the aqueous equilibrium [Ge(H2PO4)(OH)3(H2O)] + H3PO4 ⇌ [Ge(H2PO4)2(OH)2(H2O)] + H2O, ligand, in any protonation state: phosphate
functional: ωB97M-V/C-PCM//B3LYP-D4 with no outer waters
remark: not checked against measurements, and ωB97M-V/SMD's mean absolute error on binding constants is 8.1 log units
logarithm of the equilibrium constant (log_10 K) at 25 °C: 1.0

aqueous complexation reaction [TiO(OH)4]²⁻ + C2H4O3 = [TiO(C2H2O3)(OH)2]²⁻ + 2 H2O, ligand, in any protonation state: glycolate
functional: ωB97M-V/C-PCM//B3LYP-D4 with no outer waters
remark: not checked against measurements, and ωB97M-V/SMD's mean absolute error on binding constants is 8.1 log units
logarithm of the equilibrium constant (log_10 K) at 25 °C: 18.0

the aqueous equilibrium [GeCl2(OH)2(H2O)] + Cl⁻ + H⁺ ⇌ [GeCl3(OH)] + 2 H2O
functional: ωB97M-V/SMD//B3LYP-D4 with 12 explicit outer waters plus a DLPNO-CCSD(T) correction found without them
remark: not checked against measurements, and ωB97M-V/SMD's mean absolute error on binding constants is 1.8 log units; a structure keeps a stray imaginary mode
logarithm of the equilibrium constant (log_10 K) at 25 °C: -4.4

formation of [TiO(C2F3O2)(OH)(H2O)3] from [Ti(OH)4(H2O)2], C2F3O2⁻ and H⁺ in aqueous solution with release of H2O, ligand, in any protonation state: trifluoroacetate
functional: ωB97M-V/SMD//B3LYP-D4 with 12 explicit outer waters
remark: not checked against measurements, and ωB97M-V/SMD's mean absolute error on binding constants is 1.8 log units
logarithm of the equilibrium constant (log_10 K) at 25 °C: 7.5
ΔrG⦵(25 °C): -42.6 kJ/mol

aqueous ligand substitution [TeOF4(OH)]⁻ + HF → [TeOF5]⁻ + H2O
functional: ωB97M-V/SMD//B3LYP-D4 with 12 explicit outer waters
remark: not checked against measurements, and ωB97M-V/SMD's mean absolute error on binding constants is 1.8 log units
logarithm of the equilibrium constant (log_10 K) at 25 °C: -3.9
ΔrG⦵(25 °C): 22.2 kJ/mol

aqueous ligand substitution [TaO(OH)3(H2O)2] + C2H4O2 → [Ta(C2H3O2)(OH)4(H2O)] + H2O, ligand, in any protonation state: acetate
functional: r2SCAN-D4/SMD//B3LYP-D4 with 12 explicit outer waters
remark: not checked against measurements, and ωB97M-V/SMD's mean absolute error on binding constants is 1.8 log units
logarithm of the equilibrium constant (log_10 K) at 25 °C: 2.5

aqueous ligand substitution [MoO3(C2H4NO2)(H2O)]⁻ + C2H5NO2 → [MoO3(C2H4NO2)(C2H5NO2)]⁻ + H2O, ligand, in any protonation state: glycinate
functional: PBE0-D3(BJ)/SMD//B3LYP-D4 with 12 explicit outer waters
remark: not checked against measurements, and ωB97M-V/SMD's mean absolute error on binding constants is 1.8 log units
logarithm of the equilibrium constant (log_10 K) at 25 °C: -0.3

[SiO2(OH)2]2- + HF = [SiO2F(OH)]2- + H2O (aqueous)
functional: LC-ωPBE-D3(BJ)/SMD//B3LYP-D4 with no outer waters
remark: not checked against measurements, and ωB97M-V/SMD's mean absolute error on binding constants is 8.1 log units
logarithm of the equilibrium constant (log_10 K) at 25 °C: 10.4